Calculations on AcGaO3 in Pm-3m, No. 221 (gap: HSE06, wavelength: 365, thickness: 500) with r2SCAN with independent particles and HSE06's gap, at 365 nm yield a refractive index at 365 nm (for photon energies below the direct gap) of 2.12 and a refractive-index anisotropy Δn at 365 nm (when below the direct energy gap) of 0.000.